Calculated properties

[DD-PBE0 on HSE06 geometries] monoclinic HfO2, complex formed by the copper interstitial and oxygen-site nitrogen (Cu_i–N_O), charge -1, spin 1/2, on the O site with 4 Hf at a mean 2.20 Å, about C1 symmetry, nucleus: Cu with 3 O at 1.97 to 2.24 Å, 1 N at 2.11 Å and 6 Hf at 2.63 to 2.82 Å, part of the defect and with the most spin (remark: not checked against measurements; this charge is never the stable one): ⁶³Cu NQCC (eQV_zz/h) = -11.7 MHz
[r2SCAN on HSE06 geometries] ZnO, complex formed by the lithium interstitial and zinc-site copper (Li_i–Cu_Zn), charge +1, spin 1/2, about C1 symmetry, nucleus: Cu with 4 O at 1.87 to 2.29 Å and 1 Li at 2.41 Å, part of the defect and with the most spin (remark: not checked against measurements): ⁶³Cu NQCC (eQV_zz/h) = 73.6 MHz